- Zr3Cu2Zn (space group Fd-3m), r2SCAN-optimized geometry: r2SCAN + Boltzmann transport with a constant mean free path (remark: not checked against measurements) orbital magnetoresistance with the field perpendicular to the current (three-axis average, field × mean free path = 100 T nm) 5.8 %, orbital magnetoresistance with the field perpendicular to the current (three-axis average, field × mean free path = 1000 T nm) 100 %, orbital contribution to the longitudinal magnetoresistance at Bλ = 100 T nm, averaged over x, y and z 2.6 %, orbital contribution to the longitudinal magnetoresistance at Bλ = 1000 T nm, averaged over x, y and z 25 %
- BaNi12B6 (space group R-3m), r2SCAN structure: PBEsol + Boltzmann transport with a constant mean free path (remark: not checked against measurements) orbital magnetoresistance with the field perpendicular to the current (three-axis average, field × mean free path = 100 T nm) 2.4 %, orbital magnetoresistance with the field perpendicular to the current (three-axis average, field × mean free path = 1000 T nm) 49 %, orbital contribution to the longitudinal magnetoresistance at Bλ = 100 T nm, averaged over x, y and z 1.1 %, orbital contribution to the longitudinal magnetoresistance at Bλ = 1000 T nm, averaged over x, y and z 19 %
- Mg3In (space group P63/mmc), r2SCAN-optimized geometry: PBEsol + Boltzmann transport with a constant mean free path (remark: not checked against measurements) orbital magnetoresistance with the field perpendicular to the current (three-axis average, field × mean free path = 100 T nm) 5.1 %, orbital magnetoresistance with the field perpendicular to the current (three-axis average, field × mean free path = 1000 T nm) 85 %, orbital contribution to the longitudinal magnetoresistance at Bλ = 100 T nm, averaged over x, y and z 2.7 %, orbital contribution to the longitudinal magnetoresistance at Bλ = 1000 T nm, averaged over x, y and z 33 %
- NaIrO3 (space group Cmcm), relaxed using the r2SCAN functional, a the shortest axis and b the longest: r2SCAN+SOC + Boltzmann transport with a constant mean free path (remark: not checked against measurements) orbital magnetoresistance with the field perpendicular to the current (three-axis average, field × mean free path = 100 T nm) 0.54 %, orbital magnetoresistance with the field perpendicular to the current (three-axis average, field × mean free path = 1000 T nm) 25 %, orbital contribution to the longitudinal magnetoresistance at Bλ = 100 T nm, averaged over x, y and z 0.34 %, orbital contribution to the longitudinal magnetoresistance at Bλ = 1000 T nm, averaged over x, y and z 10 %
- Sc4Rh7Ge6 (space group Im-3m), r2SCAN-optimized geometry: r2SCAN+SOC + Boltzmann transport with a constant mean free path (remark: not checked against measurements) orbital magnetoresistance with the field perpendicular to the current (three-axis average, field × mean free path = 100 T nm) 2.3 %, orbital magnetoresistance with the field perpendicular to the current (three-axis average, field × mean free path = 1000 T nm) 53 %, orbital contribution to the longitudinal magnetoresistance at Bλ = 100 T nm, averaged over x, y and z 1.2 %, orbital contribution to the longitudinal magnetoresistance at Bλ = 1000 T nm, averaged over x, y and z 19 %
- Zr5Ni4Al (space group P4/m), r2SCAN-optimized geometry: PBEsol + Boltzmann transport with a constant mean free path (remark: not checked against measurements) orbital magnetoresistance with the field perpendicular to the current (three-axis average, field × mean free path = 100 T nm) 1.5 %, orbital magnetoresistance with the field perpendicular to the current (three-axis average, field × mean free path = 1000 T nm) 40 %, orbital contribution to the longitudinal magnetoresistance at Bλ = 100 T nm, averaged over x, y and z 0.73 %, orbital contribution to the longitudinal magnetoresistance at Bλ = 1000 T nm, averaged over x, y and z 16 %
- Pt5TlAs (space group P4/mmm), r2SCAN-optimized geometry: r2SCAN+SOC + Boltzmann transport with a constant mean free path (remark: not checked against measurements) orbital magnetoresistance with the field perpendicular to the current (three-axis average, field × mean free path = 100 T nm) 1.1 %, orbital magnetoresistance with the field perpendicular to the current (three-axis average, field × mean free path = 1000 T nm) 45 %, orbital contribution to the longitudinal magnetoresistance at Bλ = 100 T nm, averaged over x, y and z 0.30 %, orbital contribution to the longitudinal magnetoresistance at Bλ = 1000 T nm, averaged over x, y and z 13 %
- TaMo2B2 (space group P4/mbm), r2SCAN-optimized geometry: LAK + Boltzmann transport with a constant mean free path (remark: not checked against measurements) orbital magnetoresistance with the field perpendicular to the current (three-axis average, field × mean free path = 100 T nm) 1.5 %, orbital magnetoresistance with the field perpendicular to the current (three-axis average, field × mean free path = 1000 T nm) 29 %, orbital contribution to the longitudinal magnetoresistance at Bλ = 100 T nm, averaged over x, y and z 0.70 %, orbital contribution to the longitudinal magnetoresistance at Bλ = 1000 T nm, averaged over x, y and z 13 %
- LaAg2 (space group Imma), r2SCAN structure, axes a < b < c: PBEsol + Boltzmann transport with a constant mean free path (remark: not checked against measurements) orbital magnetoresistance with the field perpendicular to the current (three-axis average, field × mean free path = 100 T nm) 2.8 %, orbital magnetoresistance with the field perpendicular to the current (three-axis average, field × mean free path = 1000 T nm) 69 %, orbital contribution to the longitudinal magnetoresistance at Bλ = 100 T nm, averaged over x, y and z 0.92 %, orbital contribution to the longitudinal magnetoresistance at Bλ = 1000 T nm, averaged over x, y and z 19 %
- SrNi2P4 (space group Fddd), relaxed using the r2SCAN functional, a the shortest axis and c the longest: HSE06 + Boltzmann transport with a constant mean free path (remark: not checked against measurements) orbital magnetoresistance with the field perpendicular to the current (three-axis average, field × mean free path = 100 T nm) 1.8 %, orbital magnetoresistance with the field perpendicular to the current (three-axis average, field × mean free path = 1000 T nm) 56 %, orbital contribution to the longitudinal magnetoresistance at Bλ = 100 T nm, averaged over x, y and z 0.61 %, orbital contribution to the longitudinal magnetoresistance at Bλ = 1000 T nm, averaged over x, y and z 18 %
- Ba5Pb3 (space group I4/mcm), r2SCAN-optimized geometry: HSE06 + Boltzmann transport with a constant mean free path (remark: not checked against measurements; the structure isn't fully relaxed; its Fermi surface is small, so slight doping could change this greatly) orbital magnetoresistance with the field perpendicular to the current (three-axis average, field × mean free path = 100 T nm) 2.1 %, orbital magnetoresistance with the field perpendicular to the current (three-axis average, field × mean free path = 1000 T nm) 110 %, orbital contribution to the longitudinal magnetoresistance at Bλ = 100 T nm, averaged over x, y and z 0.14 %, orbital contribution to the longitudinal magnetoresistance at Bλ = 1000 T nm, averaged over x, y and z 1.9 %
- Y3Tl5 (space group Cmcm), r2SCAN structure, axes b < a < c: r2SCAN+SOC + Boltzmann transport with a constant mean free path (remark: not checked against measurements) orbital magnetoresistance with the field perpendicular to the current (three-axis average, field × mean free path = 100 T nm) 3.7 %, orbital magnetoresistance with the field perpendicular to the current (three-axis average, field × mean free path = 1000 T nm) 87 %, orbital contribution to the longitudinal magnetoresistance at Bλ = 100 T nm, averaged over x, y and z 1.2 %, orbital contribution to the longitudinal magnetoresistance at Bλ = 1000 T nm, averaged over x, y and z 18 %
- La2CuGe6 (space group Amm2), r2SCAN structure, axes b < a < c: LAK + Boltzmann transport with a constant mean free path (remark: not checked against measurements) orbital magnetoresistance with the field perpendicular to the current (three-axis average, field × mean free path = 100 T nm) 3.7 %, orbital magnetoresistance with the field perpendicular to the current (three-axis average, field × mean free path = 1000 T nm) 95 %, orbital contribution to the longitudinal magnetoresistance at Bλ = 100 T nm, averaged over x, y and z 1.4 %, orbital contribution to the longitudinal magnetoresistance at Bλ = 1000 T nm, averaged over x, y and z 19 %
- CsCl-type ScIr, r2SCAN-optimized geometry: LAK + Boltzmann transport with a constant mean free path (remark: not checked against measurements) orbital magnetoresistance with the field perpendicular to the current (three-axis average, field × mean free path = 100 T nm) 5.3 %, orbital magnetoresistance with the field perpendicular to the current (three-axis average, field × mean free path = 1000 T nm) 120 %, orbital contribution to the longitudinal magnetoresistance at Bλ = 100 T nm, averaged over x, y and z 0.41 %, orbital contribution to the longitudinal magnetoresistance at Bλ = 1000 T nm, averaged over x, y and z 2.7 %
- Ca2Rh5B4 (space group Fmmm), r2SCAN structure, axes a < b < c: LAK + Boltzmann transport with a constant mean free path (remark: not checked against measurements) orbital magnetoresistance with the field perpendicular to the current (three-axis average, field × mean free path = 100 T nm) 1.5 %, orbital magnetoresistance with the field perpendicular to the current (three-axis average, field × mean free path = 1000 T nm) 38 %, orbital contribution to the longitudinal magnetoresistance at Bλ = 100 T nm, averaged over x, y and z 0.85 %, orbital contribution to the longitudinal magnetoresistance at Bλ = 1000 T nm, averaged over x, y and z 19 %
- Hf5Ir3 (space group P63/mcm), r2SCAN-optimized geometry: r2SCAN+SOC + Boltzmann transport with a constant mean free path (remark: not checked against measurements) orbital magnetoresistance with the field perpendicular to the current (three-axis average, field × mean free path = 100 T nm) 4.4 %, orbital magnetoresistance with the field perpendicular to the current (three-axis average, field × mean free path = 1000 T nm) 88 %, orbital contribution to the longitudinal magnetoresistance at Bλ = 100 T nm, averaged over x, y and z 2.0 %, orbital contribution to the longitudinal magnetoresistance at Bλ = 1000 T nm, averaged over x, y and z 28 %
- YAgPb (space group P-62m), r2SCAN structure: r2SCAN + Boltzmann transport with a constant mean free path (remark: not checked against measurements) orbital magnetoresistance with the field perpendicular to the current (three-axis average, field × mean free path = 100 T nm) 3.9 %, orbital magnetoresistance with the field perpendicular to the current (three-axis average, field × mean free path = 1000 T nm) 120 %, orbital contribution to the longitudinal magnetoresistance at Bλ = 100 T nm, averaged over x, y and z 1.1 %, orbital contribution to the longitudinal magnetoresistance at Bλ = 1000 T nm, averaged over x, y and z 18 %
- SrNiSi3 (space group I4mm), r2SCAN structure: PBEsol + Boltzmann transport with a constant mean free path (remark: not checked against measurements) orbital magnetoresistance with the field perpendicular to the current (three-axis average, field × mean free path = 100 T nm) 1.6 %, orbital magnetoresistance with the field perpendicular to the current (three-axis average, field × mean free path = 1000 T nm) 38 %, orbital contribution to the longitudinal magnetoresistance at Bλ = 100 T nm, averaged over x, y and z 0.74 %, orbital contribution to the longitudinal magnetoresistance at Bλ = 1000 T nm, averaged over x, y and z 14 %
- ScAu4 (space group I4/m), r2SCAN-optimized geometry: r2SCAN+SOC + Boltzmann transport with a constant mean free path (remark: not checked against measurements) orbital magnetoresistance with the field perpendicular to the current (three-axis average, field × mean free path = 100 T nm) 0.92 %, orbital magnetoresistance with the field perpendicular to the current (three-axis average, field × mean free path = 1000 T nm) 28 %, orbital contribution to the longitudinal magnetoresistance at Bλ = 100 T nm, averaged over x, y and z 0.54 %, orbital contribution to the longitudinal magnetoresistance at Bλ = 1000 T nm, averaged over x, y and z 16 %
- face-centered cubic thallium, r2SCAN-optimized geometry: PBEsol + Boltzmann transport with a constant mean free path (remark: not checked against measurements; the lattice has imaginary phonons at 295 K in one or more functionals) orbital magnetoresistance with the field perpendicular to the current (three-axis average, field × mean free path = 100 T nm) 0.61 %, orbital magnetoresistance with the field perpendicular to the current (three-axis average, field × mean free path = 1000 T nm) 18 %, orbital contribution to the longitudinal magnetoresistance at Bλ = 100 T nm, averaged over x, y and z 0.35 %, orbital contribution to the longitudinal magnetoresistance at Bλ = 1000 T nm, averaged over x, y and z 8.2 %
- Nb3Al2C (space group P4132), r2SCAN-optimized geometry: PBEsol + Boltzmann transport with a constant mean free path (remark: not checked against measurements) orbital magnetoresistance with the field perpendicular to the current (three-axis average, field × mean free path = 100 T nm) 4.4 %, orbital magnetoresistance with the field perpendicular to the current (three-axis average, field × mean free path = 1000 T nm) 150 %, orbital contribution to the longitudinal magnetoresistance at Bλ = 100 T nm, averaged over x, y and z 1.7 %, orbital contribution to the longitudinal magnetoresistance at Bλ = 1000 T nm, averaged over x, y and z 27 %
- CaAg (space group Cmcm), relaxed using the r2SCAN functional, a the shortest axis and b the longest: HSE06 + Boltzmann transport with a constant mean free path (remark: not checked against measurements) orbital magnetoresistance with the field perpendicular to the current (three-axis average, field × mean free path = 100 T nm) 1.8 %, orbital magnetoresistance with the field perpendicular to the current (three-axis average, field × mean free path = 1000 T nm) 40 %, orbital contribution to the longitudinal magnetoresistance at Bλ = 100 T nm, averaged over x, y and z 0.65 %, orbital contribution to the longitudinal magnetoresistance at Bλ = 1000 T nm, averaged over x, y and z 12 %
- dihafnium sulfide (Hf2S) (space group P63/mmc), r2SCAN-optimized geometry: PBEsol + Boltzmann transport with a constant mean free path (remark: not checked against measurements) orbital magnetoresistance with the field perpendicular to the current (three-axis average, field × mean free path = 100 T nm) 0.47 %, orbital magnetoresistance with the field perpendicular to the current (three-axis average, field × mean free path = 1000 T nm) 22 %, orbital contribution to the longitudinal magnetoresistance at Bλ = 100 T nm, averaged over x, y and z 0.10 %, orbital contribution to the longitudinal magnetoresistance at Bλ = 1000 T nm, averaged over x, y and z 4.1 %
- LaPd (space group Cmcm), relaxed using the r2SCAN functional, a the shortest axis and b the longest: LAK + Boltzmann transport with a constant mean free path (remark: not checked against measurements) orbital magnetoresistance with the field perpendicular to the current (three-axis average, field × mean free path = 100 T nm) 1.2 %, orbital magnetoresistance with the field perpendicular to the current (three-axis average, field × mean free path = 1000 T nm) 30 %, orbital contribution to the longitudinal magnetoresistance at Bλ = 100 T nm, averaged over x, y and z 0.68 %, orbital contribution to the longitudinal magnetoresistance at Bλ = 1000 T nm, averaged over x, y and z 18 %